Computed values

crystal	space group	case	theory	remark	result
Ge7Si5	P3m1	+1.5% biaxial strain in the (10-10) plane	GGA-PBE	-	energy relative to the unstrained cell 4.996 meV/atom; mean in-plane stress, positive in tension 2.305 GPa
KCaCO$_3$F	P$\bar{6}$m2	-3.6% biaxial strain in the (0001) plane, other dimensions held	PET-OMat-S (machine-learned potential)	-	energy relative to the unstrained cell 17.45 meV/atom; mean in-plane stress, positive in tension -5.794 GPa
TaNbCN	P3m1	-2.4% biaxial strain in the (0001) plane	PET-MAD-S 1.6 (machine-learned potential)	-	energy relative to the unstrained cell 25.11 meV/atom; mean in-plane stress, positive in tension -16.65 GPa
L10 FePt	-	+1.5% biaxial strain in the (001) plane	PET-OMat-S (machine-learned potential)	-	energy relative to the unstrained cell 6.662 meV/atom; mean in-plane stress, positive in tension 5.148 GPa
CoNiO$_2$	R$\bar{3}$m	-3.6% biaxial strain in the (0001) plane	SevenNet-l3i5 (machine-learned potential)	doubtful: it relaxed to a cell whose proportions differ from the given one's by over 8%	energy relative to the unstrained cell 21.10 meV/atom; mean in-plane stress, positive in tension -9.503 GPa
rock-salt AlN	-	-3% biaxial strain in the (001) plane, other dimensions held	MEAM (force field)	-	energy relative to the unstrained cell 36.26 meV/atom; mean in-plane stress, positive in tension -24.93 GPa
TiVWGe$_6$	P2	-1.2% uniaxial strain along [010]	MACE-MPA-0 (machine-learned potential)	-	energy relative to the unstrained cell 2.034 meV/atom; uniaxial stress, positive in tension -3.543 GPa
SnMoSe$_4$	-	sheet, +2.4% uniaxial strain in its plane, at right angles to a shortest lattice vector, other dimensions held	LDA	doubtful	energy relative to the unstrained cell 4.148 meV/atom
PdAu$_7$	Cmmm	-2% uniaxial strain along [100]	EAM (force field)	-	energy relative to the unstrained cell 2.113 meV/atom; uniaxial stress, positive in tension -2.136 GPa
Cd3Zn2O5	R-3m	+2% uniaxial strain along [0001], other dimensions held	PET-MAD-S 1.6 (machine-learned potential)	-	energy relative to the unstrained cell 3.627 meV/atom; uniaxial stress, positive in tension 4.949 GPa
InGa$_2$Al$_3$N$_6$	P3m1	-2.4% biaxial strain in the (10-10) plane, other dimensions held	r²SCAN	-	energy relative to the unstrained cell 20.15 meV/atom; mean in-plane stress, positive in tension -12.23 GPa
M'-LuTaO$_4$	-	+3% biaxial strain in the (001) plane	PET-OMat-S (machine-learned potential)	doubtful: this method may have relaxed the cell to another structure than the given one	energy relative to the unstrained cell 17.67 meV/atom; mean in-plane stress, positive in tension 7.277 GPa
NbVO$_5$	Pnma	+1.2% biaxial strain in the (001) plane	GGA-PBEsol	-	energy relative to the unstrained cell 2.111 meV/atom; mean in-plane stress, positive in tension 1.868 GPa
karrooite (MgTi$_2$O$_5$)	-	+1.5% biaxial strain in the (001) plane	GFN1-xTB (tight binding)	-	energy relative to the unstrained cell 3.693 meV/atom; mean in-plane stress, positive in tension 3.862 GPa
InTe	P$\bar{6}$m2	+1.5% biaxial strain in the (0001) plane	PBE+D4	-	energy relative to the unstrained cell 2.600 meV/atom; mean in-plane stress, positive in tension 0.703 GPa
In$_3$GaSe$_2$S$_2$	P3m1	-3% biaxial strain in the (0001) plane, other dimensions held	r2SCAN+rVV10	-	energy relative to the unstrained cell 18.06 meV/atom; mean in-plane stress, positive in tension -3.766 GPa
SiO$_2$	P6$_2$22	+1.5% biaxial strain in the (0001) plane	BKS (force field)	-	energy relative to the unstrained cell 2.992 meV/atom; mean in-plane stress, positive in tension 2.314 GPa
ordered PbS$_{0.5}$Se$_{0.5}$	-	sheet, +2% uniaxial strain in its plane, at right angles to a shortest lattice vector	GGA-PBEsol	doubtful	energy relative to the unstrained cell 1.891 meV/atom; uniaxial stress, positive in tension 0.659 N/m
AgAuS	Fddd	+1.2% biaxial strain in the (001) plane	PET-OMat-S (machine-learned potential)	-	energy relative to the unstrained cell 0.229 meV/atom; mean in-plane stress, positive in tension 0.144 GPa
GaSb	I$\bar{4}$m2	-1.5% uniaxial strain along [110]	LAK	doubtful	energy relative to the unstrained cell 1.321 meV/atom
TaWMoRu	F$\bar{4}$3m	+1% biaxial strain in the (001) plane	MACE-MPA-0 (machine-learned potential)	-	energy relative to the unstrained cell 3.884 meV/atom; mean in-plane stress, positive in tension 3.908 GPa
Sb2SSeI2	-	sheet, +1.5% biaxial strain in its plane	PBE+D3(BJ)	-	energy relative to the unstrained cell 1.209 meV/atom; mean in-plane stress, positive in tension 0.431 N/m
stannite Cu$_2$CdGeSe$_4$	-	-2.4% biaxial strain in the (001) plane	PBEsol+U	-	energy relative to the unstrained cell 6.044 meV/atom; mean in-plane stress, positive in tension -1.790 GPa
Ga3Te2Se	-	sheet, +3% biaxial strain in its plane	GGA-PBE	-	energy relative to the unstrained cell 10.97 meV/atom; mean in-plane stress, positive in tension 1.493 N/m